Simulation summary

CaAu5/GaAs (001) stack; r2SCAN with HSE06 band edges (remark: this method failed its lab check); Φ_Bn: 0.51 eV; Φ_Bp: 0.72 eV
amorphous Nb0.7Ta0.3O2.14N0.24 on 4H-SiC; r2SCAN with hybrid band edges (remark: a learned potential made the glass; this method failed a lab check: barrier for electrons); electron barrier from 4H-SiC into Nb0.7Ta0.3O2.14N0.24: -0.245 eV
Cr2AlC (0001) [P63/mmc]/Ba4Sb2O (101) [I4/mmm] stack; r2SCAN+rVV10 with HSE06 band edges (remark: this method failed a lab check: a barrier's change between two metals on one substrate); Φ_Bn: -0.01 eV; Φ_Bp: 0.96 eV
Pt (100)–monolayer MoTe2 interface; r2SCAN+rVV10 with HSE06 band edges (remark: this method failed a lab check: a barrier's change between two contacts, against spectra); Φ_Bn: 0.814 eV; Φ_Bp: 0.562 eV